When Si2GeC (Ama2) is calculated with PET-OMAD-S (machine-learned potential), the alloy formation enthalpy from the Ama2 parent compounds SiGe and SiC is -135.7 meV/atom.